Within r2SCAN+rVV10, a W atom (bonded to 6 F, and to Ge of the surface) of intact adsorbed WF6 on bare Ge(100), with buckled dimers (p(2×2)) (coverage 0.78 per nm²) (remark: partly dissociated, with a bond stretched by over 18%) is found to have a shortest bond length W-F of 1.85 Å, a longest bond length W-F of 2.24 Å, a bond length W-Ge (to the surface) of 2.71 Å and a height above the adsorbate-free surface's top heavy atom of 2.2 Å.